Within r²SCAN, a substitutional vanadium impurity at the Zr site in cubic ZrNiCu4 [F-43m] (25% V) is found to have a lattice constant a of 6.729 Å, a mean distance from the doped site to its 16 nearest neighbours of 2.766 Å and a change in volume per atom of -2.067 %.

Within r2SCAN+rVV10, a neutral Zn-site vacancy (V_{Zn}) in a sheet of PbZnTe2 (36-atom cell) (remark: doubtful) is found to have a net spin moment of the cell of 0.000 μB.

A (110)-oriented film of TiNbVIr (about 13 Å thick) was studied in optB88-vdW, where its work function equals 4.70 eV.

Au2Cu3 [R-3m] was studied in EAM (force field) (remark: without LO-TO splitting), where its highest zone-center phonon frequency equals 308 cm-1.

rhombohedral Ru5Co(10-10) surface [R32] (5.3 Å film) was studied in r²SCAN (remark: doubtful), where its density of states within about 0.2 eV of the Fermi level equals 1.161 states/eV per atom, its spin polarisation near the Fermi level equals 1.51 % and its largest spin moment on one atom equals 2.143 μB.

A substitutional Zn impurity at the Mg site (Zn_{Mg}) (site 3 of 3) in monoclinic Mg5In [C2/m] (1 in 45) was studied in mBEEF (remark: doubtful: it includes the strain energy of another functional's geometry), where its substitution energy equals 0.02 eV.

Mg2Tl [P-62m] was studied in PBEsol, where its volume equals 22.9 Å³/atom.

rhombohedral Mn3Sb2(10-11) surface [R-3m] (4.5 Å film) was studied in PBEsol (remark: doubtful), where its surface energy equals 0.92 J/m2.

monoclinic InGa3Se3S [Pm] was studied in PET-OMat-S+D3(BJ) (machine-learned potential) (remark: without LO-TO splitting), where its highest zone-center phonon frequency equals 302 cm-1.

The (10-10) surface of Zr8NO2 [P-3m1] (17.5 Å film) was studied in HSE06, where its theoretical band gap equals 0.00 eV.

Within TM, a neutral C interstitial in Mo5Cr3N8 [Pmm2] (32-atom cell, from the pure elements) (remark: doubtful: it includes the strain energy of another functional's geometry) is found to have a formation energy of 3.12 eV.

Cs2K2Zn4SbP3 [Cm] was studied in r²SCAN, where its mean distance from Sb to its 3 nearest neighbours equals 2.545 Å and its mean distance from P to its 3 nearest neighbours equals 2.388 Å.

Hf3Zr13W2P18 [C2] (far pair) was studied in r²SCAN (remark: doubtful: the cell, or its vacuum, may be too small for this result), where its interaction energy of the pair (negative for attraction) equals 0.169 eV.

Within HSE06, rhombohedral Ga3PSb2 [R3] is found to have a theoretical widest gap near the Fermi level of 0.302 eV and a theoretical gap between filled and empty levels of 0.302 eV.

orthorhombic TaRhP(001) surface [Pnma] (10.7 Å film) was studied in r²SCAN, where its surface energy equals 2.22 J/m2.

Within PBEsol, tetragonal TaNbSi2P2 [P4mm] is found to have a density of states within about 0.4 eV of the Fermi level of 0.225 states/eV per atom.

PtPd2Te6 [R-3] was studied in HSE06, where its density of states within about 0.2 eV of the Fermi level equals 0.410 states/eV per atom.

monoclinic ordered In0.75Ga0.25Se [Pm] was studied in r2SCAN+D3(BJ), where its hole mass (harmonic mean over directions) equals 0.232 m_e.

Within TM, tetragonal Ti2IrAl8 [P4/mmm] is found to have a density of states within about 0.4 eV of the Fermi level of 0.460 states/eV per atom.

hexagonal AgF(10-10) surface [P63/mmc] (7.9 Å film) was studied in HSE12, where its electron affinity equals 4.66 eV.

Within MACE-MPA-0 (machine-learned potential), orthorhombic Pb2Sb2O4ICl [Amm2] is found to have a volume of 21.5 Å³/atom.

Within SG4, a substitutional S impurity at the O site (S_{O}) in trigonal Sc9In3O2 [P-3m1] (1 in 4) is found to have a density of states within about 0.4 eV of the Fermi level of 0.900 states/eV per atom.

Within PBEsol, cubic Mn3Si [Fm-3m] (remark: doubtful) is found to have a lattice constant a of 5.567 Å, a density of 7.428 g/cm³, a mean distance to the nearest neighbour of 2.410 Å and a mean distance from Mn to its 8 nearest neighbours of 2.410 Å. Measurements on it find a = 5.722 Å (BiF3 type, superstructure cell) and a density of 6.71 g/cm³ (low temperature form, pycnometry).

A substitutional Cd impurity at the Zn site (Cd_{Zn}) in monoclinic MgZn2S3 [Cm] (1 in 10) was studied in PBEsol (remark: doubtful: it relaxed to a cell whose proportions differ from the given one's by over 8%), where its substitution energy equals 0.43 eV.

Within HSE06, the (100) surface of MgZn2Se3 [I-4m2] (8.1 Å film) is found to have an ionization energy of 6.54 eV.

orthorhombic BaPtAl2(001) surface [Cmcm] (7.3 Å film) was studied in PET-OMAD-S (machine-learned potential), where its surface energy equals 0.96 J/m2.

A substitutional Zn impurity at the Si site (Zn_{Si}) in tetragonal Ba3SiO5 [I4/mcm] (1 in 4) was studied in TM (remark: doubtful: it includes the strain energy of another functional's geometry), where its substitution energy equals 8.46 eV.

The (11-20) surface of SrCaNiZn [R3m] (8.3 Å film) was studied in HISS (remark: doubtful: it includes the strain energy of another functional's geometry), where its surface energy equals 0.64 J/m2.

The (111) surface of Ba2OsH6 [Fm-3m] (9.2 Å film) was studied in PBEsol, where its ionization energy equals 2.68 eV.

tetragonal LiCuAl2Se4 [I-42m] was studied in HSE06 (remark: doubtful), where its hole mass (harmonic mean over directions) equals 0.625 m_e.

Within PBEsol, a neutral La-on-Zr antisite defect (La_{Zr}) in tetragonal LaZr2Ir2 [I4/mmm] (25-atom cell, from the pure elements) is found to have a formation energy of 1.31 eV.

Within r²SCAN, La2Zr2GeO9 [C2/m] is found to have a lattice constant a of 17.63 Å, a lattice constant b of 6.149 Å and a lattice constant c of 7.851 Å.